{"formula": "gaseous CoF(iPr-amd)", "case": "name: (N,N'-diisopropylacetamidinato)fluorocobalt", "xc": "G0W0@ωB97X-D3(BJ)//ωB97X-D3(BJ)", "remark": "not checked against measurements", "ionization energy of occupied level 25, counted from the highest, degenerate levels grouped [eV]": 13.6, "ionization energy of occupied level 26, counted from the highest, degenerate levels grouped [eV]": 13.7, "ionization energy of occupied level 27, counted from the highest, degenerate levels grouped [eV]": 13.8, "ionization energy of occupied level 28, counted from the highest, degenerate levels grouped [eV]": 13.9, "ionization energy of occupied level 29, counted from the highest, degenerate levels grouped [eV]": 13.9, "ionization energy of occupied level 30, counted from the highest, degenerate levels grouped [eV]": 14.3}